Calculated properties

With PBEsol, we obtain for Al2O3: α-Al2O3 with 1 Ga and 1 O added, and 1 Al removed, structure 7eda8c an energy from the start of -0.38 eV.